{"compound": "Ra4SeS3", "space_group": "Cmmm", "method": "HSE", "calculated lowest direct bandgap [eV]": 3.19, "calculated band gap including spin-orbit coupling [eV]": 2.98, "calculated lowest direct bandgap including spin-orbit interaction [eV]": 2.98}
{"compound": "CsCuHgSe2", "space_group": "Cmme", "method": "HSE", "calculated lowest direct bandgap [eV]": 2.59, "calculated band gap including spin-orbit coupling [eV]": 2.10, "calculated lowest direct bandgap including spin-orbit interaction [eV]": 2.56}
{"compound": "La2MoO5", "space_group": "I4/m, tetragonal", "method": "HSE", "calculated lowest direct bandgap [eV]": 1.64}
{"compound": "C11H9ClN4O4", "space_group": "P-1, triclinic", "method": "HSE", "calculated lowest direct bandgap [eV]": 3.39, "calculated band gap including spin-orbit coupling [eV]": 3.31}
{"compound": "RbPuGeSe3", "space_group": "P21/m", "method": "HSE", "calculated lowest direct bandgap [eV]": 1.29}
{"compound": "LiCrUS4", "space_group": "Imma, orthorhombic", "method": "HSE", "calculated lowest direct bandgap [eV]": 1.44}
{"compound": "FrNpTe2", "space_group": "P6_3/mmc, hexagonal", "method": "HSE", "calculated lowest direct bandgap [eV]": 1.69}
{"compound": "Rb2Ag2ZrS4", "space_group": "C222, orthorhombic", "method": "HSE", "calculated lowest direct bandgap [eV]": 3.42, "calculated band gap including spin-orbit coupling [eV]": 2.95}
{"compound": "Sn3O2F2", "space_group": "Pnma, orthorhombic", "method": "HSE", "calculated lowest direct bandgap [eV]": 3.01, "calculated band gap including spin-orbit coupling [eV]": 2.93, "calculated lowest direct bandgap including spin-orbit interaction [eV]": 2.99}
{"compound": "Fr2NbIBr5", "space_group": "I4mm, tetragonal", "method": "HSE", "calculated lowest direct bandgap [eV]": 1.22}
{"compound": "pyrite-type RuS2", "space_group": "Pa-3", "measured": "smallest direct gap = 1.85 eV, band gap = 1.3 eV", "method": "HSE", "calculated lowest direct bandgap [eV]": 2.12, "calculated band gap including spin-orbit coupling [eV]": 1.72}
{"compound": "Ba2Zn2P3", "space_group": "C2/m, monoclinic", "method": "r²SCAN+rVV10", "calculated lowest direct bandgap [eV]": 0.26}
{"compound": "SnGeF6", "space_group": "C2/c", "method": "r²SCAN", "calculated lowest direct bandgap [eV]": 5.01, "calculated band gap including spin-orbit coupling [eV]": 4.98}
{"compound": "SrRh(BO3)2", "space_group": "R-3", "method": "HSE", "calculated lowest direct bandgap [eV]": 1.78}
{"compound": "Ac2AsH2Cl", "space_group": "P-3m1", "method": "r²SCAN", "calculated lowest direct bandgap [eV]": 1.79, "calculated band gap including spin-orbit coupling [eV]": 1.74}
{"compound": "NaRaScSi2O7", "space_group": "P2_1/m, monoclinic", "method": "HSE", "calculated lowest direct bandgap [eV]": 6.25, "calculated band gap including spin-orbit coupling [eV]": 6.20, "calculated lowest direct bandgap including spin-orbit interaction [eV]": 6.25}
{"compound": "Li3TaS4", "space_group": "P-43m, cubic", "method": "HSE", "calculated lowest direct bandgap [eV]": 4.49, "calculated band gap including spin-orbit coupling [eV]": 4.16, "calculated lowest direct bandgap including spin-orbit interaction [eV]": 4.47}
{"compound": "K2BiMoO4(PO4)", "space_group": "Ibca, orthorhombic", "method": "HSE", "calculated lowest direct bandgap [eV]": 4.87, "calculated band gap including spin-orbit coupling [eV]": 4.43, "calculated lowest direct bandgap including spin-orbit interaction [eV]": 4.55}
{"compound": "K2PbAs2O7", "space_group": "R32, rhombohedral", "method": "r²SCAN", "calculated lowest direct bandgap [eV]": 3.65, "calculated band gap including spin-orbit coupling [eV]": 3.50}
{"compound": "Pr2ScRhO6", "space_group": "P21/c", "method": "HSE", "remark": "4f levels left out", "calculated lowest direct bandgap [eV]": 3.68}
{"compound": "DyMoO4Br", "space_group": "P-1, triclinic", "method": "HSE", "remark": "4f levels left out", "calculated lowest direct bandgap [eV]": 3.23}
{"compound": "CdHfTeO6", "space_group": "P-31c, trigonal", "method": "r²SCAN", "calculated lowest direct bandgap [eV]": 3.09, "calculated band gap including spin-orbit coupling [eV]": 2.85}
{"compound": "Nd2Ti3O8Cl2", "space_group": "Pbcn, orthorhombic", "method": "HSE", "remark": "4f levels left out", "calculated lowest direct bandgap [eV]": 4.66}
{"compound": "DyAg5F8", "space_group": "I-4, tetragonal", "method": "r²SCAN", "remark": "4f levels left out", "calculated lowest direct bandgap [eV]": 1.31}